DFT results

crystal; space group; case; theory; remark; result
triclinic MnBi2S4; P-1, triclinic; -; r²SCAN; not the ground state; "cell length a 3.921 Å; b-axis lattice constant 6.653 Å; c-axis length 13.65 Å"
CoCuAl3; R3m; neutral Al vacancy (next to 3 Co), 35-atom cell; GGA-PBEsol; -; "density of states within about 0.4 eV of the Fermi energy 0.715 states/eV per atom; spin polarization around the Fermi energy -32.82 %; net magnetic moment of the simulation cell (spin only) 7.083 Bohr magnetons; maximum local spin moment 1.251 Bohr magnetons"
orthorhombic V3W3Cr2; Immm, orthorhombic; (010)-oriented surface, film thickness 10.7 Å; r²SCAN; -; vacuum work function 4.9 eV
monoclinic Cu2Al2S3Te; C2, monoclinic; Sb substituting for Te (Sb_{Te}), site fraction 1/4; r²SCAN; -; "calculated widest gap in the density of states around EF 1.112 eV; calculated energy gap between occupied and unoccupied states 0.080 eV"
rhombohedral Ir2PdSn4; R-3m, rhombohedral; -; r²SCAN; -; density of states within about 0.4 eV of the Fermi energy 0.403 states/eV per atom
B3As2Sb; I-4m2; -; r²SCAN; -; "calculated widest gap in the density of states around EF 0.988 eV; calculated energy gap between occupied and unoccupied states 0.988 eV"
rhombohedral CoNi2Sn4; R-3m, rhombohedral; Fe substituting for Ni (Fe_{Ni}), site fraction 1/8; HSE; doubtful; net magnetic moment of the simulation cell (spin only) 9.221 Bohr magnetons
Pt5Ag6; Cm; neutral Ag vacancy (site 6 of 6), 33-atom cell, Ag-rich; GGA-PBEsol; -; formation energy 1.0 eV
cubic La3SmN4; Pm-3m, cubic; -; GGA-PBEsol; -; net spin moment 0.6 μB per atom
monoclinic ordered MgSe0.5Te0.5; Cm, monoclinic; Cu substituting for Mg (Cu_{Mg}) (site 4 of 4), site fraction 1/16; DD-RSH-CAM; doubtful; calculated widest gap in the density of states around EF 3.343 eV
GeSi11C2; R3m; P substituting for C (site 1 of 2), 1 in 6; GGA-PBEsol; -; density of states within about 0.4 eV of the Fermi energy 0.143 states/eV per atom
Ti3Ru2; P4/mmm; (110) surface, 4.3 Å film; vdW-DF-cx; -; density of states within about 0.2 eV of the Fermi energy 0.769 states/eV per atom
Ti8Co7Ir; I4/mmm; -; HSE; doubtful: it includes the strain energy of another functional's geometry; enthalpy of formation -0.6 eV per atom
orthorhombic Pd2Sn; Pnma, orthorhombic; W substituting for Sn (W_{Sn}), site fraction 1/8; HISS; -; density of states within about 0.4 eV of the Fermi energy 0.343 states/eV per atom
monoclinic Mg2IrZn2; C2/c, monoclinic; (001)-oriented surface, film thickness 13.2 Å; r2SCAN+SOC; doubtful: it includes the strain energy of another functional's geometry; specific surface energy 1.2 J m-2
monoclinic Mg2V2O7; C2/c, monoclinic; neutral O vacancy defect (Va_{O}) (site 3 of 4), 44-atom simulation cell; r²SCAN; -; net magnetic moment of the simulation cell (spin only) 2 Bohr magnetons
triclinic Cs2ThH2S4; P-1, triclinic; Br substituting for S (Br_{S}) (next to 2 Th), site fraction 1/16; r²SCAN; doubtful; calculated widest gap in the density of states around EF 3.018 eV
trigonal SbTeCl; P3m1, trigonal; two-dimensional structure, 2-layer; PBEsol+D3(BJ); doubtful; E_vac − E_CBM 5.9 eV
triclinic PdSe6I2; P-1, triclinic; two-dimensional structure, 3-layer; EV93; -; IP 5.3 eV
Zn2Si2PSb3; C2; -; PBEsol+D3(BJ); -; enthalpy of formation 0.1 eV per atom
rhombohedral Co3Cu4; R3m, rhombohedral; -; GGA-PBEsol; without LO-TO splitting; highest Γ-point phonon frequency 310 1/cm
thortveitite-type Ca2As2O7; -; (110)-oriented surface, film thickness 5.5 Å; HSE; doubtful: the cells may differ in a second way, such as a distortion that only some of them made, so their differences needn't come from the stated change; calculated Eg 5.5 eV
tetragonal FePt4Ni4; I4/mmm, tetragonal; -; WC; -; net spin moment 0.8 μB per atom
tetragonal VNbMo2O10; P4mm, tetragonal; neutral native O interstitial (O_{i}), 28-atom simulation cell; r²SCAN; -; "density of states within about 0.4 eV of the Fermi energy 0.020 states/eV per atom; net magnetic moment of the simulation cell (spin only) 2 Bohr magnetons; maximum local spin moment 0.717 Bohr magnetons; spin polarization around the Fermi energy 66.15 %"